{"formula": "Ga₂O₃ in the amorphous phase", "case": "O atom (neighbours Ga at 1.88 Å (which has 5 O), Ga at 1.89 Å (3 O), Ga at 1.95 Å (6 O); 3.36 Å from the defect) at an O vacancy (charge +1; the missing O was bonded to 2 Ga; nearest metals Ga at 1.9 Å, Ga at 2.9 Å, Ga at 3.1 Å, Ga at 3.4 Å and Ga at 3.5 Å)", "xc": "DFT-r2SCAN", "remark": "not checked against measurements; a learned potential made the glass; this form is never the stable one in HSE06", "oxygen-17 isotropic hyperfine coupling (HFC) [MHz]": -47.0, "oxygen-17 principal hyperfine parameter A of smallest magnitude [MHz]": -32.6, "principal ¹⁷O HFCC (middle in magnitude) [MHz]": -33.1, "principal value of A(¹⁷O) with the largest magnitude [MHz]": -75.4}